Calculated properties

Si DB with Si_2O backbonding near the SiO2/Si(001) interface (1.2 Å into the Si from interface 1, total charge 0, reaction: Si-H + HCl → Si-Cl + H2) was studied in HISS (remark: one path at one site in one model; the reactants have a lower arrangement; not checked against measurements), where its reactant-state energy measured from the neutral passivated site and a gas-phase HCl molecule at infinite separation equals 0.62 eV. Within PBEsol, antisite disorder in Co2Si in Pnma (long-range order parameter 0.74, where 1 is ordered and 0 random, begun with parallel moments) (remark: any ferromagnetism of this host is weak, and may not be real) is found to have a magnetic moment magnitude averaged over atoms of 0.39 μB and a highest absolute value of the atom-resolved magnetic moments mi of 1.79 μB. a single Cl adatom on the Al(100) surface was studied in RPBE (remark: not checked against measurements), where its adatom adsorption energy, E_ads = E(slab+atom) − E(slab) − E(atom) equals -3.149 eV. Be on Nb's site in NbB2 in P6/mmm was studied in PBEsol on r2SCAN geometries (remark: not checked against measurements), where its Be impurity formation energy, referenced to bulk Be and bulk Nb equals 2.59 eV. The (Lu_Hf + Cu_i) complex in m-HfO2 (charge -1, spin 1/2, about C1 symmetry, nucleus: Cu with 4 O at 1.96 to 2.34 Å, 3 Hf at 2.59 to 2.74 Å and 1 Lu at 2.64 Å, part of the defect and with the most spin) was studied in r2SCAN on HSE06 geometries (remark: this charge is never the stable one), where its net unpaired spin inside the atomic Voronoi polyhedron equals 0.269 electrons. Within r2SCAN+rVV10, the etch step *GaCl2 + Cl2(g) → *GaCl2-Cl + Cl (on 1 P), where Cl is shared with Ga (Cl2 splitting its Cl-Cl bond; once the site has reacted with 2 Cl2) on clean GaP(110) surface (1.25 nm² cell) (remark: the molecule first splits at other atoms; the saddle covers only a later part of the step) is found to have a zero-point correction to the activation barrier (from the start of the path) of -0.01 eV and a ΔZPE (separated reactants → TS) of 0.01 eV. solid Cr(C9H21OSi)4 (C9H21OSi has SMILES CC(C)(C)[Si](C)([O-])C(C)(C)C) (molecular crystal, space group C2/c, 2 formula units per primitive cell, an ordered model of a disordered crystal) was studied in rev-vdW-DF2, where its mean Cr-O bond length equals 1.776 Å, its smallest intermolecular H–H separation equals 2.19 Å, its shortest intermolecular C···H distance equals 2.81 Å and its smallest intermolecular C–C separation equals 3.71 Å. The (Au_Si + Li_i) complex in diamond cubic Si (charge +1, spin 3/2, about C3v symmetry, nucleus: Si with 3 Si at 2.35 to 2.38 Å, 1 Au at 2.47 Å and 1 Li at 2.77 Å, 2.47 Å from the atom with the most spin, mean of 3 alike) was studied in PBEsol on HSE06 geometries (remark: the ground state is unsure; the isotropic part lacks core polarization), where its isotropic hyperfine constant a(²⁹Si) equals -22.9 MHz and its A_dip(²⁹Si) (A∥ = A_iso + 2A_dip) equals -7.71 MHz.